Computed values

r2SCAN with half a core hole run on am-InGaZnO4, O atom (neighbours Ga at 1.97 Å (which has 5 O), In at 2.06 Å (5 O), Ga at 2.17 Å (5 O), In at 2.22 Å (6 O)), quenched, defect-free, sample ID 8, 1 eV broadening applied, energy calibrant: measured ZnO peak (remark: such values missed their lab check; a learned potential made the glass) finished: E_onset (O K-edge, σ = 0.25 Mb) = 531.99 eV, centre of gravity of the oxygen K-edge X-ray absorption spectrum over 528–548 eV = 538.93 eV, photon energy of the 1st of 2 absorption maxima at the oxygen K edge = 534.5 eV, position of the 2nd of 2 oxygen K-edge absorption peaks = 542.3 eV